4H-SiC, carbon–carbon complex (C_Si–C_i), 4H polytype, charge +1, Cs symmetry, atom: one of the defect's two C, with 3 C as neighbours by DFT-r2SCAN → highest single-atom vibrational wavenumber with all other atoms frozen 1123 1/cm, Einstein wavenumber along the intermediate principal axis (all other atoms fixed) 848 1/cm, Einstein wavenumber along the softest principal axis (all other atoms fixed) 500 1/cm
alpha-quartz SiO2, carbon–copper complex (C_O–Cu_i), charge -1, C1 symmetry, atom: the defect's C, with 3 Si as neighbours by PBEsol at r²SCAN's lattice → highest single-atom vibrational wavenumber with all other atoms frozen 1030 1/cm